Computed values

| Formula | System | Theory | Remark | Result |
|---|---|---|---|---|
| bare α-Al2O3(0001) | surface Al atom (bonded to 5 O; 0.7 Å below the adsorbate-free surface's top heavy atom) beside reacted GaMe3 (split into CH3Ga (on O) and 2 × CH3 (on Al)), coverage 0.73 per nm² | HSE06 ΔSCF on r2SCAN+rVV10 geometries | its lab check passed, but had no case like this; other products may be lower | Al 2p3/2 chemical shift referenced to the substrate's own Al 2p3/2 line -0.04 eV |
| clean surface of InGaZnO₄ in the amorphous phase | Al atom (bonded to 3 C, and to O of the surface) of intact adsorbed AlMe3, adsorbate coverage of 0.86 per nm² | r2SCAN ΔSCF on r2SCAN+rVV10 geometries | not checked against measurements; one small patch, and a learned potential made the glass; at best metastable, as a reacted form is lower | E_B(Al 2p3/2) − E_B(Al 2p3/2, Al bonded to 3 C in gaseous AlMe3) -0.55 eV; initial-state part of the Al 2p3/2 shift (relative to Al bonded to 3 C in gaseous AlMe3) 0.93 eV; final-state (screening) part of the Al 2p3/2 shift (relative to Al bonded to 3 C in gaseous AlMe3) -1.48 eV |
| H-covered Si(100)-p(2×1) with all dimers doubly occupied (one H per dimer Si) | Al atom (in C4H10AlO; bonded to O and C, and to Si of the surface) of the adsorbed product of the step Si-H* + AlMe2(OiPr) → Si-AlMe(OiPr)* + CH4, adsorbate coverage of 0.85 per nm² | PBEsol ΔSCF on r2SCAN+rVV10 geometries | not checked against measurements; the product may have lower forms | ΔBE(Al 2p3/2) vs. Al bonded to O and 2 C in AlMe2(OiPr) gas -1.28 eV |
| clean NiAl(110) surface | surface Al atom (bonded to 6 Ni and 2 Al, and to N of the adsorbate; 0.4 Å above the adsorbate-free surface's top heavy atom; one of 2 alike) beside intact adsorbed Ti(NMe2)4, adsorbate coverage of 1.08 per nm² | RPBE ΔSCF on r2SCAN+rVV10 geometries | its lab check passed, but had no case like this | Al 2p3/2 chemical shift referenced to the substrate's own Al 2p3/2 line 0.19 eV |
| amorphous SiO2 with 4.1 Si-CH3 per nm² | Al atom (bonded to 2 C and Cl, and to O of the surface) of intact adsorbed AlMe2Cl, coverage 0.69 per nm² | HSE06 ΔSCF on r2SCAN+rVV10 geometries | not checked against measurements; one small patch, and a learned potential made the glass | chemical shift of the aluminum 2p3/2 binding energy relative to aluminum bound to 2 C and Cl in vapour-phase dimethylaluminium chloride -2.24 eV |
| clean RuAl(110) surface | surface Al atom (bonded to 6 Ru and 3 Al, and to Cl of the adsorbate; level with the adsorbate-free surface's top heavy atom) beside reacted SiHCl3 (split into Cl2Si (on Ru), H (on Ru) and Cl (on Al and Ru)), adsorbate coverage of 1.00 per nm² | RPBE ΔSCF on r2SCAN+rVV10 geometries | its lab check passed, but had no case like this; other products may be lower | Al 2p3/2 chemical shift referenced to the substrate's own Al 2p3/2 line 0.63 eV |
| clean AlN(101̄0) surface | surface Al atom (bonded to 3 N, and to C of the adsorbate; 0.1 Å above the adsorbate-free surface's top heavy atom; one of 2 alike) beside reacted GaMe3 (split into CH3Ga (on Al and N) and 2 × CH3 (on Al)), adsorbate coverage of 1.08 per nm² | r2SCAN ΔSCF on r2SCAN+rVV10 geometries | its lab check passed, but had no case like this; other products may be lower | Al 2p3/2 chemical shift referenced to the substrate's own Al 2p3/2 line -0.04 eV; Al 2p3/2 CLS in the initial-state approximation, relative to the substrate peak -0.15 eV; ΔBE_final(Al 2p3/2) vs. substrate peak 0.11 eV |